Calculated properties

Task: estimate the r2SCAN+rVV10 result for the ligand transfer F* + AlCl2(CH3) → Cl* + AlFCl(CH3), which hands Cl to a top Al atom (originally bonded to 5 F) on α-AlF3(01-12), five-coordinated site (1.92 nm² supercell) (remark: the ligand ends on another atom).
Answer: final-state Cl-Al distance between the intended bonding atoms 3.81 angstrom